When the 180° DW on (010) in o-HfO2 (Pca21) (with the tetragonal pattern reversed and the polar layers in register, which is locally Pbca, strained across the polar axis by 0% along a and +3% along b) is calculated with LDA on r²SCAN+rVV10 geometries (remark: not checked against measurements), the σ_DW is -14 mJ/m² and the barrier for rigid one-step wall motion, O staying in its cation tetrahedron is 584.7 mJ/m².
We ran DFT-PBEsol on the 180° DW on (010) in o-ZrO2 (Pca21) (with the tetragonal pattern reversed and the polar layers in register, which is locally Pbca, strained across the polar axis by +3% along a and 0% along b) (remark: not checked against measurements) and found that its σ_DW is 18.1 mJ/m², its E_b for moving the whole wall by one step via oxygen crossing the cation plane is 184.0 mJ/m² and its polarization jump across the wall, with O passing through the cation plane is 139.1 μC cm⁻².
When the 180° domain wall on (100) in polar orthorhombic (Pca21) Hf0.5Zr0.5O2 (with the tetragonal pattern reversed and the polar layers in register, cations ordered in planes that alternate along c, at -1% biaxial strain across the polar axis) is calculated with HSE06 on r²SCAN+rVV10 geometries (remark: not checked against measurements; the cell's two walls differ), the σ_DW is 266 mJ/m² and the E_b for moving the whole wall by one step via oxygen crossing the cation plane is 38.6 mJ/m².
We ran HSE06 on r²SCAN+rVV10 geometries on a 180° ferroelectric domain wall lying in the (10-10) plane of wurtzite AlN (zigzag-type domain wall, IDB* configuration, strained biaxially by -2% transverse to the polar axis) (remark: not checked against measurements) and found that its σ_DW is 271.1 mJ/m² and its areal energy barrier for rigid domain-wall motion by one step is 654.2 mJ/m².
When the 180° domain wall on (11-20) in wurtzite ZnO (the armchair inversion boundary, at +2% biaxial strain across the polar axis) is calculated with LDA on r²SCAN+rVV10 geometries (remark: not checked against measurements), the σ_DW is 186.9 mJ/m² and the areal energy barrier for rigid domain-wall motion by one step is 108.4 mJ/m².
We ran DFT (r2SCAN) on a 180° ferroelectric domain wall lying in the (11-20) plane of wurtzite GaN ((11-20) armchair IDB, ε_xx = ε_yy = -2% with z ∥ c) (remark: not checked against measurements) and found that its σ_DW is 422.4 mJ/m², its areal energy barrier for rigid domain-wall motion by one step is 369.2 mJ/m² and its polarization jump across the domain wall is 283.6 μC cm⁻².